Computed values

Task: estimate the r2SCAN, for the best-conducting or the mean polarisation result for C54 TiGe₂ (remark: above a zero of ε1 at 1.10 eV that is too damped to count).
Answer: ħω_p of the lowest plasmon (most conductive polarisation or polarisation average) 18.36 eV